DFT results

| Formula | System | Functional | Remark | Only stable charge state q [e] |
|---|---|---|---|---|
| zinc-blende InAs | potassium replacing indium | r2SCAN+rVV10 with HSE06 band edges | a further charge may be stable; this method missed its lab check | 0.00 |